First-principles data

monoclinic Al$_2$CaTeO$_6$ in #15 by HSE -> computed E$_g$ (direct) 4.54 eV, computed E$_{gap}$ with SO coupling 4.48 eV, computed direct gap E$_g$,dir with spin-orbit coupling included 4.51 eV
tetragonal ReKO$_2$F$_4$ in #113 by HSE -> computed E$_g$ (direct) 5.09 eV, computed E$_{gap}$ with SO coupling 4.97 eV, computed direct gap E$_g$,dir with spin-orbit coupling included 4.97 eV
rhombohedral V$_2$Ni$_2$EuO$_8$ in #148 by HSE -> computed E$_g$ (direct) 1.75 eV
monoclinic ordered AgBr$_{1.5}$Cl$_{0.5}$ in #6 by HSE -> computed E$_g$ (direct) 1.08 eV